Calculated properties

DFT-r2SCAN predicts that the neutral point defect Va_P (next to 1 Al and 3 Ga) in Al1 Ga4 P3 Sb2 (space group Cm) (30-atom supercell, elemental reference states) has a formation energy E_f of 3.69 eV.
r2SCAN+rVV10 predicts that the point defect Mn_Ti in intermetallic TiCu₂Al (space group Fm3̄m) (1 of 8 replaced) has a mean density of states in a window of roughly ±0.4 eV centred on EF of 0.371 states/eV per atom, a spin polarization ratio near the Fermi energy of 8.28 %, a net spin magnetic moment per cell of 4.811 Bohr magnetons and a maximum local spin moment of 3.968 Bohr magnetons.
mBEEF gives W substituting for Al in FeAl (space group Pm-3m) (1 in 16) (remark: doubtful: it includes the strain energy of another functional's geometry) a ΔE_sub of -0.99 eV.
DFT-PBEsol predicts that the (100) surface of BeCdSe2 (space group Pna21) (6.7 Å film) has an EA of 3.84 eV.
r2SCAN+SOC predicts that a L12 TiRh₃(111) slab (film thickness 11.0 Å) has a calculated band gap of 0.00 eV. Experiment gives bulk TiRh3 (Pm-3m) a band gap of 0 eV (a metal, no gap).
DFT-PBEsol gives titanium tungsten nitride (TiW₃N₄) (space group Imm2) an E_form of -0.79 eV per atom.
DFT-r2SCAN predicts that the (001) surface of Fe4Co (space group Fmmm) (9.9 Å film) has a maximum local spin moment of 2.943 Bohr magnetons.
HISS gives Ag1 C1 N1 O1 (space group R3̄) a calculated largest eigenvalue gap in the neighborhood of the Fermi level of 5.010 eV and a calculated gap between the highest occupied and lowest unoccupied levels of 5.010 eV.